DFT results

At the GGA-PBEsol level, ZnMg3O4 (#25) (+1.5% isotropic strain within the (010) plane) (remark: without LO-TO splitting) shows a top zone-centre optical mode of 530 1/cm. At the PET-MAD-S 1.6 (machine-learned potential) level, Pb3Si (#156) shows an average volume per atom of 35.7 Å³/atom. At the RPBE level, AlInScN3 (#8) (remark: doubtful) shows a hole effective mass m_h* harmonically averaged over directions of 1.312 mₑ. At the HSE06+D3(BJ) level, Hg6SSe5 (#156) shows a theoretical energy band gap of 0.00 eV.